C2H4* → CH2CH* + H* on Rh(111) precovered with 6.0 CH3C/nm², A = 1.01 nm² | rev-vdW-DF2 (remark: this method missed its lab check on clean surfaces' barriers; any barrier to entering the layer is left out) | saddle-point energy with respect to the gaseous reactant -0.32 eV
splitting of surface-bound SiH2I2 into adsorbed SiH2I and one iodine adatom on the silicon-terminated (112) face of tetragonal MoSi2 precovered with 12.1 oxygen atoms per square nanometer, A = 1.24 nm² | RPBE//rev-vdW-DF2 (remark: the layer has a lower arrangement that the search missed; the barrier may be too high, as the path starts above the reactants' lowest state; the surface itself rearranges; the layer rearranges into a higher form than its reference, and a lower one may exist; may include a further rebuilding of the surface) | saddle-point energy with respect to the gaseous reactant 3.85 eV
elementary step SiH3CH3* → SiH2CH3* + H* at the Ni/Si-terminated (111) surface of NiSi | RPBE//rev-vdW-DF2 | saddle-point energy with respect to the gaseous reactant 0.48 eV
loss of one F atom from adsorbed AlHF2 to the Mo(110) surface, leaving AlHF* and F* | rev-vdW-DF2 (remark: this method missed its lab check) | saddle-point energy with respect to the gaseous reactant -1.85 eV
O2(ads) → 2 O(ads) on Ru(10-15) with 8.9 preadsorbed O atoms per nm², A = 1.35 nm² | rev-vdW-DF2 (remark: this method missed its lab check on clean surfaces' barriers; the layer rearranges into a higher form than its reference, and a lower one may exist; the search may have missed a lower arrangement of the layer; any barrier to entering the layer is left out) | saddle-point energy with respect to the gaseous reactant -1.32 eV
the reaction Ni(dmap)2* → Ni(dmap)* + dmap* on Ni(111), dmap: 1-dimethylamino-2-propoxide | RPBE//rev-vdW-DF2 (remark: DFT didn't follow the whole path) | saddle-point energy with respect to the gaseous reactant 0.99 eV
the reaction N2H4* → NH2NH* + H* on Ir(111) precovered with 1.9 (MeCp) per nm², 1.61 nm² cell | RPBE//rev-vdW-DF2 (remark: any barrier to entering the layer is left out) | saddle-point energy with respect to the gaseous reactant 0.53 eV
reaction Ti(N(CH3)2)4* → Ti(CH3NCH2)(N(CH3)2)3* + H* on Si-terminated C54-TiSi2(111) precovered with 17.6 Ti per nm², A = 1.82 nm² | optB88-vdW//rev-vdW-DF2 (remark: the same calculation in rev-vdW-DF2 missed its lab check on clean surfaces' barriers; the barrier may be too high, as the path starts above the reactants' lowest state; the program warned about an electronic state) | saddle-point energy with respect to the gaseous reactant -2.82 eV
dissociation of adsorbed SiClI3 into SiI3* and Cl* on Si-terminated t-WSi2(112) (tetragonal) | r2SCAN+rVV10//rev-vdW-DF2 (remark: the same calculation in rev-vdW-DF2 missed its lab check) | saddle-point energy with respect to the gaseous reactant -0.55 eV
reaction CO2* → CO* + O* on Si-terminated CoSi2(111) precovered with 3.6 CO per nm², A = 1.12 nm² | r2SCAN+rVV10//rev-vdW-DF2 (remark: the same calculation in rev-vdW-DF2 missed its lab check on clean surfaces' barriers; any barrier to entering the layer is left out) | saddle-point energy with respect to the gaseous reactant -0.19 eV
dissociation of Al(CH3CH(CH2)CH3)I2* into Al(CH3CH(CH2)CH3)I* and I* on Al-terminated Al3Ti(110) | r2SCAN+rVV10//rev-vdW-DF2 (remark: the same calculation in rev-vdW-DF2 missed its lab check) | saddle-point energy with respect to the gaseous reactant -2.15 eV
Si2H6* → 2 SiH3* on Si-terminated Mo5Si3(110) | RPBE//rev-vdW-DF2 (remark: it probably has a faster way to split; a reactant or product has no intact minimum) | saddle-point energy with respect to the gaseous reactant 0.08 eV
SiBr3CH3(a) → SiBr3(a) + CH3(a) at the Si-terminated TaSi2(10-12) surface | RPBE//rev-vdW-DF2 (remark: only an estimate, as no saddle converged; further bonds break past the saddle) | saddle-point energy with respect to the gaseous reactant 2.38 eV
the reaction AlH3(N(CH3)3)* → AlH2(N(CH3)3)* + H* on Al-terminated θ-CuAl2(001) precovered with 2.2 dmap per nm², 1.83 nm² cell, dmap: 1-dimethylamino-2-propoxide | optB88-vdW//rev-vdW-DF2 (remark: the same calculation in rev-vdW-DF2 missed its lab check on clean surfaces' barriers; the saddle has no imaginary mode on a rigid slab; the surface itself rearranges) | saddle-point energy with respect to the gaseous reactant -0.42 eV
the reaction Al(C2H5)2(acac)* → Al(C2H5)(acac)* + C2H5* on Al/Sc-terminated Al3Sc(111), acac: acetylacetonate | RPBE//rev-vdW-DF2 | saddle-point energy with respect to the gaseous reactant 1.96 eV
C2H6(a) → 2 CH3(a) over the Hf/N-terminated HfN(100) facet | RPBE//rev-vdW-DF2 (remark: the program warned about an electronic state) | saddle-point energy with respect to the gaseous reactant 2.69 eV